Calculations on In6NSb5 in Pmmm with v2-sregTM yield a R(589 nm) of 74.78 %, an index of refraction n for 589 nm light of 2.397, an index of refraction n for 193 nm light of 0.352 and a 193 nm extinction coefficient of 1.938.
With PBEsol, we obtain for In3GaAs3Bi in P4/mmm a R(589 nm) of 73.35 %, an index of refraction n for 589 nm light of 3.336, an index of refraction n for 193 nm light of 0.879 and a 193 nm extinction coefficient of 2.160.
With r2SCAN, we obtain for tetragonal Ru7Pt in #123 a R(589 nm) of 75.17 %, a 589 nm extinction coefficient of 6.049, an index of refraction n for 193 nm light of 0.754 and a 193 nm extinction coefficient of 2.349.
Calculations on tetragonal La5CoSn in #123 with r2SCAN yield a R(589 nm) of 58.70 %, an index of refraction n for 589 nm light of 2.820, a 589 nm extinction coefficient of 3.567, an index of refraction n for 193 nm light of 0.812 and a 193 nm extinction coefficient of 2.108.
With r2SCAN, we obtain for cubic PdAuSn in #216 (remark: doubtful: two programs disagree under PBEsol) a R(589 nm) of 64.40 %, an index of refraction n for 589 nm light of 1.179 and an index of refraction n for 193 nm light of 1.205.
Calculations on orthorhombic Ga4N2PAs in #25 with SG4 yield a R(589 nm) of 31.39 %, an index of refraction n for 589 nm light of 3.137, a 589 nm extinction coefficient of 1.084, an index of refraction n for 193 nm light of 1.612 and a 193 nm extinction coefficient of 1.933.
With PBEsol, we obtain for monoclinic Pd4Cu5 in #12 (lattice fixed to that of Pd4Ag5) a R(589 nm) of 59.01 %, an index of refraction n for 589 nm light of 2.005, a 589 nm extinction coefficient of 3.246, an index of refraction n for 193 nm light of 0.988 and a 193 nm extinction coefficient of 1.432.
With rev-vdW-DF2, we obtain for rhombohedral graphite (C) in #166 (-0.5% [11-20] uniaxial strain) a R(589 nm) of 28.17 %, an index of refraction n for 589 nm light of 2.583, a 589 nm extinction coefficient of 1.243, an index of refraction n for 193 nm light of 0.930 and a 193 nm extinction coefficient of 0.440. Experimentally, unstrained C (phase not stated) has a refractive index of 2.42 (at 589 nm, 4-coordinate polymorph).